Simulation summary

Q: What does DFT (r2SCAN) give for La₄Ni₃Sn (space group Pmm2, orthorhombic)?
A: The σ_abs/V for a small spherical nanoparticle in water at λ = 400–700 nm is 15 μm²/μm³ and the σ_abs/V for a small spherical nanoparticle in water at λ = 700–1350 nm is 5.8 μm²/μm³.

Task: estimate the r²SCAN+rVV10 result for La₃As₂Te (space group P3̄m1, trigonal).
Answer: elastic shear modulus 39.1 GPa, Young's modulus 98.3 GPa, Poisson ratio 0.26, crystal density 6.24 g/cc, modulus of hydrostatic compression 67.6 GPa and universal anisotropy index (5G_V/GR + KV/KR − 6) 1.3

Q: What does DFT (r2SCAN) give for Y₂IrAuIn₄ (space group Amm2, orthorhombic)?
A: The calculated band gap with SOC is 0.00 eV.

Task: estimate the DFT (r2SCAN) result for MgCu4Al8 (space group I4/mmm).
Answer: free-carrier plasma frequency 5.08 eV, Fermi velocity vF (rms) 7.80 ×10⁵ m/s, ρ·λ 16.3 ×10⁻¹⁶ Ω m², lowest Drude plasma frequency 5.07 eV, ħω_p (max) 5.10 eV and ρ0λ along the best axis 16.3 ×10⁻¹⁶ Ω m²